First-principles data

Within HSE06 on r2SCAN geometries, InSb:Sn (F-43m, N_Sn = 9.0×10²⁰ cm⁻³, 6.25% of In sites) (periodic dopant array, charge state q = 0, cell fixed to the undoped r2SCAN+rVV10 lattice, no SOC) (remark: not checked against measurements) is found to have an EF relative to the CB edge (undoped host, rigid bands, equal number of added electrons) of 1.124 eV and a g(EF) of the undoped host in the rigid-band model at equal electron concentration of 3.9e+21 per eV per cm³.

AlAs:Sn (F-43m, N_Sn = 3.4×10²⁰ cm⁻³, 1.56% of Al sites) (neutral dopants arranged periodically, fixed undoped r2SCAN cell, without spin-orbit interaction) was studied in TASK on r2SCAN geometries (remark: not checked against measurements; dopant states pin the Fermi level, so the carrier count is an estimate), where its EF − E_CBM equals 0.086 eV.

Within LAK on r2SCAN geometries, AlP (F-43m) with Sn on 6.25% of the Al sites (1.5×10²¹ cm⁻³) (periodic array of neutral dopants, at the undoped r2SCAN lattice, no spin-orbit coupling) (remark: not checked against measurements; the Fermi level is uncertain) is found to have an EF − E_CBM of 0.410 eV.

Within DFT-r2SCAN, GaSb (F-43m) with Ge on 3.12% of the Ga sites (5.5×10²⁰ cm⁻³) (periodic array of neutral dopants, at the undoped r2SCAN+rVV10 lattice, no spin-orbit coupling) (remark: not checked against measurements) is found to have an EF relative to the CB edge (undoped host, rigid bands, equal number of added electrons) of 0.544 eV and a g(EF) of the undoped host in the rigid-band model at equal electron concentration of 3e+21 per eV per cm³.

Within DFT-r2SCAN, Sb_Zn-doped Zn2SnO4 (P4122) at 3.12% Zn-site occupancy, 7.7×10²⁰ cm⁻³ (r2SCAN cell dimensions of the dopant-free crystal, periodic neutral dopants on 4-coordinate sites with O ligands, local point group 2, spin-orbit effects excluded) (remark: not checked against measurements) is found to have an εF − εc for the undoped host with a jellium background at matched electron concentration of 0.969 eV.

heavily Te-doped GaAlAs2 (P-4m2) with 1.56% substitution on the As sublattice (3.4×10²⁰ cm⁻³) (periodically doped ordered alloy, neutral impurities, r2SCAN cell parameters from before doping, excluding SOC) was studied in DFT-r2SCAN (remark: not checked against measurements), where its EF relative to the CB edge (undoped host, rigid bands, equal number of added electrons) equals 0.357 eV and its g(EF) of the undoped host in the rigid-band model at equal electron concentration equals 3.3e+21 per eV per cm³.

Within LAK on r2SCAN geometries, InN (space group P63mc) doped with 2.0×10²¹ cm⁻³ S (6.25% of the N sublattice) (neutral dopants arranged periodically, fixed undoped r2SCAN cell, without spin-orbit interaction) (remark: not checked against measurements) is found to have an εF − εc for the undoped host with a jellium background at matched electron concentration of 2.031 eV.

2H-MoTe2:I (P63/mmc, [I] = 2.6×10²⁰ cm⁻³, 1% of Te sites) (neutral dopants periodically arranged in the layered bulk, cell fixed to the undoped r2SCAN+rVV10 one, spin-orbit interaction omitted) was studied in LAK on r2SCAN+rVV10 geometries (remark: not checked against measurements; the sampled k-points may miss some valleys), where its εF − εc for the undoped host with a jellium background at matched electron concentration equals 0.078 eV.

Within DFT-r2SCAN, AlAs:Si (F-43m, N_Si = 6.8×10²⁰ cm⁻³, 3.12% of Al sites) (neutral dopants arranged periodically, fixed undoped r2SCAN cell, without spin-orbit interaction) (remark: not checked against measurements) is found to have an εF − εc for the undoped host with a jellium background at matched electron concentration of 0.330 eV.

heavily Bi-doped Si3Ge (P-4m2) with 1.04% substitution on the Si sublattice (3.8×10²⁰ cm⁻³) (ordered alloy host, neutral dopants in a periodic supercell, site with 2 Si and 2 Ge neighbors, lattice fixed at undoped r2SCAN values, C2v site, without spin-orbit coupling) was studied in DFT-r2SCAN (remark: not checked against measurements; another form is close in energy, and other methods may prefer it; the sampled k-points may miss some valleys), where its εF − εc for the undoped host with a jellium background at matched electron concentration equals 0.298 eV.

Within DFT-r2SCAN, Pmc21 MgZnO2 doped with 2.6×10^21 cm^-3 Ga on Mg sites (12.5% substitution) (periodically doped ordered alloy, neutral impurities, r2SCAN cell parameters from before doping, excluding SOC) (remark: not checked against measurements) is found to have an εF − εc for the undoped host with a jellium background at matched electron concentration of 1.576 eV.

Within DFT-r2SCAN, InGaZnO4:Sc (R3m) at a doping concentration of 7.7×10²⁰ cm⁻³ (6.25% of Zn replaced) (periodically doped crystal, Ga and Zn segregated by layer, neutral dopants, cell held at the pristine r2SCAN size and shape, no spin-orbit interaction) (remark: not checked against measurements) is found to have an εF − εc for the undoped host with a jellium background at matched electron concentration of 1.003 eV.

Within DFT-r2SCAN, heavily chlorine-doped ZnTe (F-43m, 1.1×10²¹ dopant atoms/cm³ on 6.25% of the tellurium sites) (periodic dopant array, charge state q = 0, cell fixed to the undoped r2SCAN+rVV10 lattice, no SOC) (remark: not checked against measurements; the sampled k-points may miss some valleys) is found to have an εF − εc for the undoped host with a jellium background at matched electron concentration of 0.689 eV.

Within TASK on r2SCAN geometries, BN in the cubic F-43m structure with 1.56% of the B atoms replaced by Si (1.3×10²¹ cm⁻³) (neutral dopants arranged periodically, fixed undoped r2SCAN cell, without spin-orbit interaction) (remark: not checked against measurements) is found to have an EF relative to the CB edge (undoped host, rigid bands, equal number of added electrons) of 0.508 eV and a g(EF) of the undoped host in the rigid-band model at equal electron concentration of 4.1e+21 per eV per cm³.

rutile GeO2 (P42/mnm) with H on 1.04% of the O sites (7.5×10²⁰ cm⁻³) (periodic array of neutral dopants, at the undoped r2SCAN lattice, no spin-orbit coupling) was studied in TASK on r2SCAN geometries (remark: not checked against measurements), where its εF − εc for the undoped host with a jellium background at matched electron concentration equals 0.836 eV.

Within TASK on r2SCAN geometries, InN:C (P6_3mc, N_C = 8.9×10²⁰ cm⁻³, substitutional on 2.78% of the In sublattice) (periodic array of neutral dopants, undoped r2SCAN lattice, site symmetry m, no SOC) (remark: not checked against measurements) is found to have an EF relative to the CB edge (undoped host, rigid bands, equal number of added electrons) of 1.530 eV and a g(EF) of the undoped host in the rigid-band model at equal electron concentration of 1.5e+21 per eV per cm³.

BN in the cubic F-43m structure with 3.12% of the N atoms replaced by Se (2.7×10²¹ cm⁻³) (neutral dopants arranged periodically, fixed undoped r2SCAN cell, without spin-orbit interaction) was studied in DFT-r2SCAN (remark: not checked against measurements), where its εF − εc for the undoped host with a jellium background at matched electron concentration equals 0.743 eV.

Within DFT-r2SCAN, Si3Ge (P-4m2) with Sb on 1.04% of the Si sites (3.8×10²⁰ cm⁻³) (ordered alloy, periodic array of neutral dopants, site beside 2 Si and 2 Ge, at the undoped r2SCAN lattice, site symmetry mm2, no spin-orbit coupling) (remark: not checked against measurements; another form is close in energy, and other methods may prefer it; the sampled k-points may miss some valleys) is found to have an EF − E_CBM of 0.298 eV.

Within LAK on r2SCAN geometries, Al-doped cubic ZnS (F-43m) with 3.12% of the Zn sites substituted (8.0×10²⁰ cm⁻³) (neutral dopants arranged periodically, fixed undoped r2SCAN cell, without spin-orbit interaction) (remark: not checked against measurements; the Fermi level is uncertain; the sampled k-points may miss some valleys) is found to have an EF − E_CBM of 0.913 eV.

Within TASK on r2SCAN geometries, InN (space group P63mc) doped with 2.0×10²¹ cm⁻³ O (6.25% of the N sublattice) (neutral dopants arranged periodically, fixed undoped r2SCAN cell, without spin-orbit interaction) (remark: not checked against measurements) is found to have an EF − E_CBM of 2.041 eV.

BAs (F-43m) with C on 6.25% of the B sites (2.3×10²¹ cm⁻³) (periodic array of neutral dopants, at the undoped r2SCAN lattice, no spin-orbit coupling) was studied in TASK on r2SCAN geometries (remark: not checked against measurements), where its εF − εc for the undoped host with a jellium background at matched electron concentration equals 0.468 eV.

Within LAK on r2SCAN geometries, Ti_Zn-doped Zn2SnO4 (P4122) at 3.12% Zn-site occupancy, 7.7×10²⁰ cm⁻³ (ordered neutral dopants, site CN = 6 (O neighbors), undoped-host lattice (r2SCAN), w/o SOC) (remark: not checked against measurements) is found to have an EF relative to the CB edge (undoped host, rigid bands, equal number of added electrons) of 0.945 eV and a g(EF) of the undoped host in the rigid-band model at equal electron concentration of 1.5e+21 per eV per cm³.

heavily tellurium-doped BAs (F-43m, 2.3×10²¹ dopant atoms/cm³ on 6.25% of the arsenic sites) (neutral dopants arranged periodically, fixed undoped r2SCAN cell, without spin-orbit interaction) was studied in HSE06 on r2SCAN geometries (remark: not checked against measurements), where its EF relative to the CB edge (undoped host, rigid bands, equal number of added electrons) equals 0.450 eV and its g(EF) of the undoped host in the rigid-band model at equal electron concentration equals 9.2e+21 per eV per cm³.

GaSb:Si (F-43m, N_Si = 5.5×10²⁰ cm⁻³, 3.12% of Ga sites) (periodic dopant array, charge state q = 0, cell fixed to the undoped r2SCAN+rVV10 lattice, no SOC) was studied in DFT-r2SCAN (remark: not checked against measurements; the sampled k-points may miss some valleys), where its εF − εc for the undoped host with a jellium background at matched electron concentration equals 0.539 eV.